Simulation summary

Q: What does r2SCAN give for Zr₂V₂MoIr (space group Cmcm)?
A: The crystal density is 9.379 g/cc, the average nearest-neighbor distance is 2.701 angstrom, the cell length a is 5.148 angstrom, the lattice parameter b is 8.937 angstrom, the unit-cell parameter c is 8.812 angstrom and the mean bond length at the V site for 6-fold coordination is 2.606 angstrom.

Task: estimate the HSE06 result for the (10-10) surface of SrSn2Se3 (space group P-3m1) (14.8 Å film).
Answer: computed band gap E_g 1.02 eV